C4H10F4GeS2 (P21/c), at 3 GPa by r2SCAN+D3(BJ) (remark: without LO-TO splitting) → top optical phonon 3212 cm⁻¹
CaMoS4 (I4_1/a) by DFT (PBEsol) → hole mass (harmonic mean over directions) 1.056 m_e
TiMoCo (P3m1) by r2SCAN meta-GGA → calculated band gap 0.0 eV
Rb2InBiCl6 (Fm-3m) by WC → volume 35 Å³ per atom
BaCa3Ge4O12 (Pm) by rigid-ion Morse (force field) (remark: doubtful) → bulk modulus 206 GPa
Mg2SnSi2O8 (C2/m) by SevenNet-0 (machine-learned potential) → energy of formation -2.4 eV per atom
Ti3Ni4Ge4 (Immm) by r2SCAN meta-GGA → volume 14 Å³ per atom
La4ScSbSe2 (P2/m) by HISS → volume 31 Å³ per atom
TaHf2Cr4Mo (Pmmm) by WC → calculated band gap 0.0 eV
HfSn2Te6 (C2/m), -0.5% axial strain in the [001] direction by r2SCAN+D3(BJ) → calculated band gap 0.0 eV
Ag3Cu5 (P2/m) by PET-OMat-S (machine-learned potential) → volume 14 Å³ per atom
Zr5Ni4Al (P4/m), +1.6% axial strain in the [110] direction by r2SCAN meta-GGA → density of states within about 0.2 eV of the Fermi level 0.615 states/eV per atom, energy relative to the unstrained cell 1.770 meV/atom, uniaxial stress, positive in tension 2.235 GPa